{"formula": "Rb3TlSi2Se6", "sg": "No. 1", "xc": "r2SCAN meta-GGA", "mean Rb–neighbor distance (8 nearest neighbors) [Å]": 3.684}